The (110) surface of BeCo2Si [Fm-3m] (3.8 Å film) was studied in PBEsol, where its γ_surf equals 2.79 J/m2.

Within PBEsol, orthorhombic Ni2Si(001) (10.5 Å thick layer) is found to have a γ_surf of 2.33 J/m2.

Within MACE-MPA-0 (machine-learned potential), ScLiO2(001) [P4_12_12, no. 92] (9.9 Å thick layer) is found to have a γ_surf of 1.18 J/m2.

AgCeSb2(100) [P4/nmm, no. 129] (8.7 Å thick layer) was studied in PET-OMat-S (machine-learned potential), where its γ_surf equals 0.81 J/m2.

Within PBE, wurtzite CdSe(10-10) [P6_3mc, no. 186] (3.7 Å thick layer) (remark: doubtful: it includes the strain energy of another functional's geometry) is found to have a γ_surf of 0.19 J/m2.

A-type Sc2O3(0001) (11.1 Å thick layer) was studied in PBEsol, where its γ_surf equals 0.61 J/m2.

wurtzite AlAs(11-20) (4.0 Å thick layer) was studied in PET-MAD-S 1.6 (machine-learned potential), where its γ_surf equals 0.65 J/m2.

The (001) facet of stolzite (WPbO4) (14.9 Å thick layer) was studied in r2SCAN, where its γ_surf equals 0.36 J/m2.

Within PET-OMat-S (machine-learned potential), the (11-20) surface of Ta2CAl [R-3m] (7.7 Å film) is found to have a γ_surf of 2.45 J/m2.

Within PW91, AgAu3(010) [C2/m, no. 12] (4.3 Å thick layer) (remark: doubtful: it includes the strain energy of another functional's geometry) is found to have a γ_surf of 1.21 J/m2.

VTiGe2Si2(110) [F222, no. 22] (10.3 Å thick layer) was studied in r2SCAN, where its γ_surf equals 2.05 J/m2.

orthorhombic NiGe(010) (6.9 Å thick layer) was studied in PBE (remark: doubtful: it includes the strain energy of another functional's geometry), where its γ_surf equals 1.55 J/m2.